Calculated properties

Formula, Symmetry, Case, Theory, Remark, Result
Sr2ZnO3, Pnma, -, r²SCAN, without LO-TO splitting, highest optical phonon frequency at Γ 530 cm⁻¹
Ba2InO3Br, P4/nmm, -, r²SCAN, -, linear strain along a (%) per 1% increase in volume 0.15; percent change in lattice parameter c per 1% change in volume 0.70
ThCr2Si2-type Zn₂BaP₂, -, holes in the valence band, r2SCAN + spin-orbit coupling, "The undoped crystal's own electrons and holes change the coefficient by 10 μV/K or more up to 10¹⁸ per cm³ at 300 K, up to 10¹⁹ at 600 K and up to 10²⁰ at 900 K, and the second set's often at heavier doping and lower temperature too. Those values, of which some even have their sign reversed, hang on the gap, and on giving electrons and holes the same relaxation time. r2SCAN usually makes a gap too narrow. HSE06 gives these bands a gap of 0.53 eV", thermoelectric power at 600 K and a carrier density of 1e+18 cm⁻³ -38 μV K⁻¹; thermoelectric power at 600 K and a carrier density of 1e+19 cm⁻³ 120 μV K⁻¹; thermoelectric power at 600 K and a carrier density of 1e+20 cm⁻³ 163 μV K⁻¹; thermoelectric power at 600 K and a carrier density of 1e+21 cm⁻³ 103 μV K⁻¹
Ag2CdSnTe2Se2, Fmm2, -, HSE06 + spin-orbit coupling, -, "Seebeck coefficient Sa of the undoped material at 300 K -144 μV K⁻¹; Seebeck coefficient Sa of the undoped material at 600 K -51 μV K⁻¹; Seebeck coefficient Sa of the undoped material at 900 K -1 μV K⁻¹; Sb (undoped, 300 K) -579 μV K⁻¹; Sb (undoped, 600 K) -348 μV K⁻¹; Sb (undoped, 900 K) -271 μV K⁻¹"
calcium magnesium sulfide CaMg₄S₅, #12, at 600 K, r²SCAN, -, phonon thermal conductivity along the a axis 3.0 W/m·K; b-axis lattice thermal conductivity 3.4 W/m·K; lattice thermal conductivity along [001] 2.9 W/m·K
Ag2In2SeS3, C2, electrons, HSE06 + spin-orbit coupling, -, thermoelectric power at 300 K and a carrier density of 1e+18 cm⁻³ -253 μV K⁻¹; thermoelectric power at 300 K and a carrier density of 1e+19 cm⁻³ -94 μV K⁻¹; thermoelectric power at 300 K and a carrier density of 1e+20 cm⁻³ -26 μV K⁻¹
Ti2AlC, R3m, -, r²SCAN, -, titanium phonon band centre 288 cm⁻¹; aluminum phonon band centre 220 cm⁻¹; carbon phonon band centre 608 cm⁻¹
LiMnO2, Pmmn, -, r2SCAN+U and HSE06, -, "ωLO,max 769 cm⁻¹"